DFT results

Compound & Space group & Functional & B0 [GPa] \\
\hline
Sc2Te3 & R-3c & r²SCAN+rVV10 & 54 \\